Simulation summary

r²SCAN with HSE06 band edges run on Al6C3N2 [R-3m], N on Al's site, site 6c at 0 0 0.19, in the growth that favours it most (remark: further charges may be stable) finished: defect formation energy with EF halfway between the VBM and CBM = 6.32 eV